DFT results

Task: estimate the r2SCAN result for a hexagonal nickel antimonide(10-10) slab (13.7 Å film) (remark: doubtful: it includes the strain energy of another functional's geometry).
Answer: surface energy 0.9 J/m²